Computed values

crystal	symmetry	case	functional	remark	result
Ti4ZnN3	P63/mmc, #194	plane: (0 0 1), along: 1 0 0	r²SCAN	-	ideal shear strength of the (001) planes along a 6.0 GPa; shear strain at the peak stress 8 %
Mn2FeNi9	P-3m1	-	r²SCAN	-	magnetic moment 1.37 μB/atom
scandium sesquitelluride (Sc2Te3)	R-3c, #167	-	r²SCAN	-	magnetic moment 0.00 μB/atom
H3OFeAs2F13	Pnma, #62	-	r2SCAN+U+rVV10	-	calculated band gap 2.56 eV
Au6BaCs4	R-3c, #167	-	HSE	-	calculated band gap 1.56 eV
Fe4Ge3	Cmcm	-	r²SCAN	the magnetic order is undecided	largest atomic moment 2.67 μB; magnetisation 0.00 T; size of the spin polarisation at Fermi level 0.00 %; lead of parallel spins over the best other order -17 meV per magnetic atom
FeCsSiO4	F-43m, #216	-	HSE	-	calculated least direct gap 4.57 eV
BiYO4	P2/c, #13	-	r²SCAN	-	volume 13.2 Å³/atom
Mo2SnCdO6	R3, #146	-	r2SCAN+U	-	formation energy -1.79 eV/atom
CuFe2Ge	P4/mmm, #123	-	r²SCAN	the magnetic order is undecided	largest atomic moment 2.82 μB; magnetisation 1.23 T; size of the spin polarisation at Fermi level 1 %; lead of parallel spins over the best other order 0.0 meV per magnetic atom
Sn3HfO5	Pcca, #54	-	r2SCAN+rVV10	-	calculated band gap 0.65 eV
NiBa3Te4	P21/c, #14	-	r²SCAN	-	volume 38.4 Å³/atom